Calculated properties

- CdGa2Se2Te2 in C2, Sb substituting for Te, 1 in 10: GW (G₀W₀@r²SCAN) theoretical width of the largest electronic gap close to EF 0.910 eV, theoretical E_LUMO − E_HOMO 0.910 eV
- ilmenite-type zinc metatitanate in R-3, point defect Ir(Ti), 1/8 substitution: DFT-r2SCAN theoretical E_LUMO − E_HOMO 0.352 eV
- In5GaAs4Sb2 in P3m1, point defect Sn(As) (site 1 of 4), 1/12 substitution: LAK theoretical E_LUMO − E_HOMO 0.000 eV
- RuPt5 in P4/mmm: SevenNet-l3i5 (machine-learned potential) B0 243 GPa
- CrMnFeGa in F-43m, point defect V(Cr)^×, relative to the pure elements, supercell of 32 atoms: PET-OMat-S (machine-learned potential) formation enthalpy 2.10 eV
- Na2Pb2S3 in C2/m: DFT-r2SCAN volume per atom 28.7 Å³ per atom
- CaMg3F8 in Pm-3m: DFT-HSE06 volume per atom 10.9 Å³ per atom
- Ba2Nb13ZnO18 in Fmm2: HSE12s N(E) within ~0.4 eV of EF 0.189 states/eV per atom